DFT results

crystal & space group & system & functional & density of states within about 0.4 eV of the Fermi level [states/eV per atom] \\
\hline
triclinic Nb4Ru & P-1 & neutral interstitial H atom, simulation box of 35 atoms & optB88-vdW & 0.774 \\
anti-ThCr2Si2-type La2BiO2 & - & Nb-for-La substitution, 10% Nb-doped & r2SCAN meta-GGA & 0.283 \\